According to HSE06, the W_Hf–Vac_O pair in monoclinic HfO₂ [P2₁/c] (charge +1, spin 1/2, on the O site with 4 Hf at a mean 2.20 Å, about C1 symmetry, nucleus: O with 1 W at 1.94 Å and 2 Hf at 2.13 to 2.16 Å, 1.94 Å from the atom with the most spin) has an isotropic ¹⁷O hyperfine constant A_iso of 1.69 MHz, a ¹⁷O dipolar hyperfine coupling T (A∥ = a_iso + 2T) of -7.63 MHz, a local spin population from Voronoi analysis of 0.052 electrons and a p-projected spin magnetization within the atom's PAW sphere of 0.017 electrons.